ZrWMo2S8 [#25] by PBE+D3(BJ) => volume 18.2 A^3/atom